DFT results

Cr4MnS8Zn (F-43m), neutral sulfur vacancy (V_S) (next to 3 Cr and 1 Zn), 28-atom simulation cell, with respect to the elemental phases by GGA-PBEsol => formation energy 3.50 eV
ilmenite CoMnO3, neutral manganese vacancy (V_Mn), 40-atom simulation cell, with respect to the elemental phases by r²SCAN => formation energy 6.26 eV
Co3Ti5 (P6_3/mcm), neutral titanium-on-cobalt antisite (Ti_Co), 32-site supercell, μ_Co at the Co-rich limit by TM (remark: doubtful: it includes the strain energy of another functional's geometry) => formation energy 2.05 eV
N5V2W3 (Cm), neutral oxygen interstitial (O_i), 30-atom simulation cell, with respect to the elemental phases by GGA-PBEsol => formation energy 4.84 eV